crystal  symmetry  system  theory  remark  surface energy per unit area [J/m^2]
CuNiCoTi(110) slab  P4mm, no. 99  8.4 Å thick layer  AM05  doubtful: it includes the strain energy of another functional's geometry  2.34
Ni3Pd3Co(11-20) slab  R3m, no. 160  6.5 Å thick layer  EAM (force field)  -  1.79
RuMoHf2(110) slab  P4/mmm, no. 123  11.4 Å thick layer  DFT-r2SCAN  -  2.49
Mg2CdZn2Te5  I-4m2  (100) surface, 4.4 Å film  DFT-HSE06  -  0.24
PdRh3(110) slab  P4/mmm, no. 123  7.6 Å thick layer  DFT-r2SCAN  -  2.41
HfY2O5(001) slab  Cmcm, no. 63  16.1 Å thick layer  PET-OMAD-S (machine-learned potential)  -  1.38
TaZrC2(010) slab  Pmmn, no. 59  9.1 Å thick layer  optB88-vdW  doubtful: it includes the strain energy of another functional's geometry  1.73
VTiTa3C5(110) slab  I4mm, no. 107  8.7 Å thick layer  PET-OMAD-S (machine-learned potential)  -  1.61
Sn3Ge4C(11-20) slab  P3m1, no. 156  6.1 Å thick layer  r2SCAN+rVV10  -  0.67
Fe4Ir  I4/m  (110) surface, 4.6 Å film  DFT-PBEsol  -  2.99
HfFeGe  P4/nmm  (001) surface, 6.2 Å film  DFT (LDA)  doubtful: it includes the strain energy of another functional's geometry  1.25
blue gold (In2Au)  -  (311)-oriented surface, 11.8 Å thick layer  PET-OMat-S (machine-learned potential)  -  0.62
AlAuNiHf(10-10) slab  P-3m1, no. 164  7.3 Å thick layer  DFT-HSE06  doubtful: it includes the strain energy of another functional's geometry  2.20
TaHf2Si2(100) slab  P4/mbm, no. 127  13.6 Å thick layer  rMS-RPBEl  doubtful: it includes the strain energy of another functional's geometry  2.68
Ti2MoSb  P4/mmm  (110) surface, 4.8 Å film  DFT-HSE06  doubtful: it includes the strain energy of another functional's geometry  1.36
IrCeSb(010) slab  Pnma, no. 62  6.8 Å thick layer  r2SCAN+SOC  doubtful: it includes the strain energy of another functional's geometry  1.17
PbF3  Fm-3m  (001) surface, 9.0 Å film  PET-MAD-S 1.6 (machine-learned potential)  -  0.18
Zn4Cu2La(101) slab  I4/mmm, no. 139  12.1 Å thick layer  r2SCAN+D3(BJ)+SOC  -  1.76
Pt7ZrGe2(100) slab  I4/mmm, no. 139  8.0 Å thick layer  rev-vdW-DF2  doubtful: it includes the strain energy of another functional's geometry  1.95
Ruddlesden-Popper ZrBa2O4(100) slab  -  6.3 Å thick layer  DFT-r2SCAN  -  1.04
TlPbRbBr6(11-20) slab  P312, no. 149  7.5 Å thick layer  PBEsol+D3(BJ)  doubtful: it includes the strain energy of another functional's geometry  0.20
Rh5FeMg4(101) slab  P4/mmm, no. 123  9.0 Å thick layer  DFT-HSE06  doubtful: it includes the strain energy of another functional's geometry  2.01
CdRb2Cl2Br2(001) slab  I4/mmm, no. 139  8.4 Å thick layer  PET-OMAD-S (machine-learned potential)  -  0.07
BiBa4I5(100) slab  Immm, no. 71  10.3 Å thick layer  MACE-MPA-0 (machine-learned potential)  -  0.28
BiKO2(100) slab  C2/c, no. 15  6.4 Å thick layer  MACE-MPA-0 (machine-learned potential)  -  0.43
La2Y4Sn3O2  I4/mmm  (101) surface, 13.7 Å film  DFT-PBEsol  -  1.04
Rh2W(001) slab  I4_1/amd, no. 141  17.2 Å thick layer  PET-MAD-S 1.6 (machine-learned potential)  -  3.59
Ni2IrSb6(10-11) slab  P-31m, no. 162  11.3 Å thick layer  HISS  doubtful: it includes the strain energy of another functional's geometry  1.00
RuV3(001) slab  Cmcm, no. 63  4.2 Å thick layer  HSE03  doubtful: it includes the strain energy of another functional's geometry  3.06
Al2PdFe(110) slab  P4/mmm, no. 123  6.2 Å thick layer  DFT-r2SCAN  doubtful: it includes the strain energy of another functional's geometry  1.75
WTiSi4(100) slab  C2/m, no. 12  13.6 Å thick layer  DFT (LDA)  doubtful: it includes the strain energy of another functional's geometry  1.44
BaZrPd2Sb2  P-3m1  (10-10) surface, 11.8 Å film  r2SCAN+SOC  doubtful: it includes the strain energy of another functional's geometry  0.98